Compound; Space group; Case; Method; Result
MgCd2Hg2Se5; I-4m2, no. 119; -1.2% uniaxial strain along [110]; HSE06; "theoretical minimum direct band gap 0.908 eV; E_strained − E_unstrained 0.343 meV per atom; tension-positive uniaxial stress -0.315 GPa"
HfSnO4; Cmmm, no. 65; -; DD-r2SCANH; theoretical minimum direct band gap 5.042 eV